First-principles data

Q: What does r2SCAN+D3(BJ) give for BaSe in P6_3/mmc (relaxed at 0.5 GPa from wurtzite)?
A: The enthalpy difference with respect to the B1 phase is 194.3 meV atom⁻¹.